Simulation summary

Within r²SCAN, the (1 0 0) face of LiSrBi in Pnma (12.1-Å-thick slab) is found to have an EA of 3.04 eV.

The (10-10) face of Rb$_2$LiCrBr$_6$ in P-3m1 (12.6-Å-thick slab) was studied in r²SCAN, where its EA equals 3.78 eV.

Within HSE06, the (0 1 0) face of Cu$_2$SiS$_3$ in Fdd2 (5.5-Å-thick slab) is found to have an EA of 4.87 eV.

The (010) surface of Ga5P3As2 in Imm2 (9.8 Å film) was studied in r²SCAN, where its EA equals 4.17 eV.

Within HSE06@PBE, the (010) surface of In2AlSb3 in Imm2 (6.8 Å film) is found to have an EA of 4.23 eV.

Within HSE06, the (110) surface of half-Heusler ZrIrAs in F-43m (17.2 Å film) is found to have an EA of 3.64 eV.

The (110) surface of chalcopyrite ZnSnN2 in I-42d (6.7 Å film) was studied in r²SCAN, where its EA equals 4.75 eV.

The (1 1 1) face of Ca$_2$RuH$_6$ in Fm-3m (4.1-Å-thick slab) was studied in PBEsol, where its EA equals 1.25 eV.

Within HSE06, the (100) surface of Li4OBr2 in I4/mmm (3.9 Å film) is found to have an EA of 1.57 eV.

Within HISS, the (0 1 0) face of Ta$_3$O$_7$F in Cmmm (5.3-Å-thick slab) is found to have an EA of 2.80 eV.

Within sX-LDA, the (1 0 0) face of Ba$_2$Sr$_2$P$_2$O in I4/mmm (9.6-Å-thick slab) is found to have an EA of 1.68 eV.

An atomically thin sheet of Sn$_3$TeSe$_8$ was studied in vdW-DF2, where its EA equals 5.86 eV.

The (0 1 0) face of silver antimony sulfide (AgSbS$_2$) in Pnma (9.6-Å-thick slab) was studied in PBEsol, where its EA equals 4.22 eV.

The (1 1 0) face of MgZn$_2$O$_3$ in C222$_1$ (8.6-Å-thick slab) was studied in r²SCAN, where its EA equals 4.46 eV.

An atomically thin sheet of HfPt$_2$S$_3$Se$_3$ was studied in r²SCAN (remark: doubtful), where its EA equals 4.93 eV.

Within HSE12s, the (0 1 0) face of scandium(III) telluride (Sc$_2$Te$_3$) in P2$_1$/m (8.1-Å-thick slab) is found to have an EA of 4.19 eV.

The (11-20) surface of CsRb4I5 in R-3m (10.4 Å film) was studied in HSE06, where its EA equals 1.55 eV.

Within r²SCAN, the (1 0 0) face of In$_2$AlN$_3$ in I-4m2 (8.4-Å-thick slab) is found to have an EA of 4.51 eV.

The (0001) surface of ilmenite-type ZnSnO3 in R-3 (9.4 Å film) was studied in PBEsol, where its EA equals 4.90 eV.

The (100) surface of GdVO3 in Pnma (8.4 Å film) was studied in r²SCAN (remark: not the ground state), where its EA equals 3.13 eV.

The (0 1 0) face of orthorhombic-II hafnium oxide (8.2-Å-thick slab) was studied in r²SCAN, where its EA equals 3.02 eV. When HfO2 (phase not stated) is measured, the electron affinity is 2.5 eV.

A (311) film of Li2O (about 14 Å thick, with Ag for the outermost Li) was studied in rVV10, where its EA equals 3.96 eV.

The (0 0 1) face of Ruddlesden-Popper strontium orthotitanate in I4/mmm (18.8-Å-thick slab) was studied in PBEsol, where its EA equals 2.09 eV.

The (0 1 0) face of Sr$_5$N$_2$S$_2$ in C2/m (9.7-Å-thick slab) was studied in r²SCAN, where its EA equals 2.04 eV.

Within HSEsol, the (1 0 0) face of orthorhombic silver indium sulfide (7.0-Å-thick slab) is found to have an EA of 4.38 eV.

Within HSE06, the (0 1 0) face of MgCd$_2$STe$_2$ in Cm (11.0-Å-thick slab) is found to have an EA of 3.56 eV.

Within PBEsol, a (110) slab of CdSiSb$_2$ (≈9-Å-thick layer with the outermost Sb substituted by P, indices in the ordered crystal's lattice basis) is found to have an EA of 4.48 eV.

The (0 0 1) face of cadmium diarsenide (CdAs$_2$) in P4$_1$2$_1$2 (15.5-Å-thick slab) was studied in HSE06, where its EA equals 3.14 eV.

The (1 0 0) face of PtSnS in Pca2$_1$ (12.2-Å-thick slab) was studied in PBEsol, where its EA equals 4.65 eV.

Within r²SCAN, Pt$_{S}^{×}$ in a sheet of platinum disulfide (PtS$_2$) (36-atom simulation cell) (remark: doubtful) is found to have an EA of 4.50 eV.

Within HSE06+D3, a sheet of PtSe2 in R-3m (2 layers) is found to have an EA of 4.27 eV.

The (101) surface of ReCr2O6 in P42/mnm (8.0 Å film) was studied in r2SCAN+rVV10, where its EA equals 4.17 eV.